orthorhombic titanium disilicide (Fddd), random distribution of Ta on the Ti sublattice, 9% of Ti sites, equivalent to 2.9 per 100 total lattice sites, no thermal vibrations, isotropic average by LDA + Kubo-Greenwood on PBEsol geometries (remark: the extrapolation to zero broadening is over 20% unsure; may be somewhat high, as the method gives the perfect crystal a resistivity too) → ρ_res 4.5 uOhm cm, residual resistivity per unit defect concentration 1.6 μΩ cm per % of sites
amorphous-phase Ta72Al18C10, melt-quench model, fixed atomic positions by r²SCAN + Kubo-Greenwood on PBEsol geometries (remark: this method missed its lab check on glasses; a learned potential made the glass) → residual dc resistivity 168 uOhm cm